DFT results

Compound; Space group; Case; Method; Remark; Result
ordered Hf0.5Ti0.5N; #156; O substituting for N (site 4 of 6), O doping level: 16.7%; r²SCAN; -; density of states N(E) averaged over approximately EF ± 0.4 eV 0.369 states/eV per atom
Pt4Se5Te3; P3m1; Bi substituting for Te (site 1 of 3), 1 in 9; PBE+D3(BJ); -; density of states N(E) averaged over approximately EF ± 0.4 eV 0.346 states/eV per atom
MoRuN2; #194; Sn substituting for Mo, Sn doping level: 12.5%; GGA-PBE; -; density of states N(E) averaged over approximately EF ± 0.4 eV 0.754 states/eV per atom
AuCu3-type YIn3; -; neutral missing Y atom, cell size N_atoms = 32; GGA-PBE; -; density of states N(E) averaged over approximately EF ± 0.4 eV 0.484 states/eV per atom
MgAg2Al; Fm-3m; -; r²SCAN; -; density of states N(E) averaged over approximately EF ± 0.4 eV 0.218 states/eV per atom
Cr; Im-3m; Ti substituting for Cr, 12.5% Ti; GGA-PBE; -; density of states N(E) averaged over approximately EF ± 0.4 eV 0.714 states/eV per atom
BaTaO3; #221; -; GGA-PBEsol; -; density of states N(E) averaged over approximately EF ± 0.4 eV 0.229 states/eV per atom
Hf5ZrN6; P-6m2; neutral N vacancy (site 2 of 3), 48-atom cell; r²SCAN; -; density of states N(E) averaged over approximately EF ± 0.4 eV 0.254 states/eV per atom
PbSiGeSn; Pmm2; -; revTPSS; -; density of states N(E) averaged over approximately EF ± 0.4 eV 0.083 states/eV per atom
ScZn3; P63/mmc; -; GGA-PBEsol; -; density of states N(E) averaged over approximately EF ± 0.4 eV 0.487 states/eV per atom
C14 CaMg2; -; -; GGA-PBEsol; -; density of states N(E) averaged over approximately EF ± 0.4 eV 0.669 states/eV per atom
orthorhombic tungsten ditelluride; -; neutral missing Te atom (site 1 of 4), cell size N_atoms = 24; PBE+D3(BJ); -; density of states N(E) averaged over approximately EF ± 0.4 eV 0.339 states/eV per atom
Na2Re2AsP; P4mm; neutral As vacancy, under +3% of biaxial strain in the (001) plane, 24-atom cell; optB88-vdW; -; density of states N(E) averaged over approximately EF ± 0.4 eV 0.596 states/eV per atom
MgRuSn4; #140; -; r²SCAN; -; density of states N(E) averaged over approximately EF ± 0.4 eV 0.194 states/eV per atom
ordered Sn0.25Ge0.125Si0.625; #160; Bi substituting for Si (next to 4 Si), 1 of 20 replaced; GGA-PBEsol; -; density of states N(E) averaged over approximately EF ± 0.4 eV 0.144 states/eV per atom
TiIrO4; #65; neutral missing O atom (next to 1 Ir and 2 Ti), cell size N_atoms = 24; GGA-PBEsol; -; density of states N(E) averaged over approximately EF ± 0.4 eV 0.437 states/eV per atom
ordered InSbSe0.5Te2.5; #8; -; PBEsol+D3(BJ); doubtful; density of states N(E) averaged over approximately EF ± 0.4 eV 0.275 states/eV per atom
calcium iridate; #63; neutral interstitial B atom, cell size N_atoms = 30; GGA-PBEsol; -; "density of states N(E) averaged over approximately EF ± 0.4 eV 0.409 states/eV per atom; maximum local spin moment 0.000 Bohr magnetons"
Hf2TiCN2; #156; -; GGA-PBEsol; -; density of states N(E) averaged over approximately EF ± 0.4 eV 0.304 states/eV per atom
In3AsSbP; #36; -; revPBE; -; density of states N(E) averaged over approximately EF ± 0.4 eV 0.410 states/eV per atom
Li3InGa; #160; neutral missing Li atom (next to 3 Ga, 4 In and 7 Li), cell size N_atoms = 35; GGA-PBEsol; -; density of states N(E) averaged over approximately EF ± 0.4 eV 0.218 states/eV per atom
SrAlSi; P-6m2; Bi substituting for Si, 1 in 8; GGA-PBE; -; density of states N(E) averaged over approximately EF ± 0.4 eV 0.399 states/eV per atom
TaGaP; #189; As substituting for P (next to 3 Ga and 6 Ta), As doping level: 16.7%; GGA-PBE; -; density of states N(E) averaged over approximately EF ± 0.4 eV 0.480 states/eV per atom
ordered PtGe0.25Si0.75; #6; -; GGA-PBE; -; density of states N(E) averaged over approximately EF ± 0.4 eV 0.257 states/eV per atom
β-LiAg; #221; -; LAK; doubtful; density of states N(E) averaged over approximately EF ± 0.4 eV 0.263 states/eV per atom
Li2Zn; #8; neutral missing Li atom (site 2 of 2), cell size N_atoms = 27; PBE+D3(BJ); -; density of states N(E) averaged over approximately EF ± 0.4 eV 0.389 states/eV per atom
NbSiC2; #156; -; GGA-PBE; doubtful: the average over energy may be far from the value at the Fermi level itself, and can even change the other way; density of states N(E) averaged over approximately EF ± 0.4 eV 0.325 states/eV per atom
CsCl-type TiRu; -; neutral Ti-on-Ru antisite, cell size N_atoms = 32; GGA-PBEsol; -; density of states N(E) averaged over approximately EF ± 0.4 eV 0.475 states/eV per atom
ditungsten carbide; #162; -; r2SCAN+rVV10; -; density of states N(E) averaged over approximately EF ± 0.4 eV 0.521 states/eV per atom
PbGeSi4; #156; neutral missing Si atom (site 2 of 4), cell size N_atoms = 24; LDA; -; density of states N(E) averaged over approximately EF ± 0.4 eV 0.234 states/eV per atom
NbW2SnS8; #187; -; r2SCAN+rVV10; -; density of states N(E) averaged over approximately EF ± 0.4 eV 0.220 states/eV per atom
Pt7PdGeSi7; #6; -; SCAN; -; density of states N(E) averaged over approximately EF ± 0.4 eV 0.253 states/eV per atom